Formula, Case, Theory, Remark, Adsorption energy (negative if bound) [eV], Change in adsorption energy from the clean surface (positive if weaker) [eV]
HCHO adsorbed on Mo(110) precovered with 4.5 N(CH3)2 per nm², 1.12 nm² cell, r²SCAN+rVV10//rev-vdW-DF2, "the same calculation in rev-vdW-DF2 missed its lab check on clean surfaces; the layer rearranges into a higher form than its reference, and a lower one may exist", -2.14, 0.54